PBEsol gives hexagonal InGa3 in P63/mmc, hexagonal (remark: doubtful) a density of states N(E) averaged over approximately E_F ± 0.2 eV of 0.370 states/eV per atom.